{"compound": "L12 NbRu3", "space_group": "Pm-3m, #221", "system": "Pd-on-Ru substitution, substituted fraction x = 1/24", "method": "PBEsol", "substitution energy [eV]": -0.5}